Computed values

DFT (PBE) run on ZrSiO4 in Cmmm finished: ΔEf = -2.78 eV/atom [measured: ZrSiO4 (phase not stated): formation enthalpy -2033.4 kJ/mol (298 K)]
DFT-LDA run on Mo2SeTe3 in Imm2, no. 44, (010) biaxial strain, ε = +1% finished: energy relative to the unstrained structure = 2.556 meV atom⁻¹, average of the two in-plane principal stresses (tension taken as positive) = 1.725 GPa
DFT (PBE) run on lithium niobite (LiNbO2), -2.4% uniaxial strain parallel to [0001] finished: me* = 1.62 mₑ
DFT (PBEsol) run on Ti2TaVSi4 in Pmmm, +0.75% uniaxial strain along [010] finished: cell volume per atom = 14.2 Å^3/atom